DFT results

Pb₁₅Zr₁₆O₄₈Te (P1) / HSE06 hybrid DFT / average volume per atom 15 Å^3/atom
Ni3ZnN (Pm-3m), (100) surface, slab: large / RPBE / DFT (RPBE) adsorption energy for H* -0.35 eV / energy of adsorption of CH₃ (GGA-RPBE) 0.83 eV / RPBE adsorption energy difference ΔE_H − ΔE_CH₃ -1.19 eV
Ag2TaNiSe4 (P-42m) / r2SCAN meta-GGA / K0 26 GPa
TaMgBiO₆ (P4̄2₁m) / HSE06 hybrid DFT / computed Eg 1.8 eV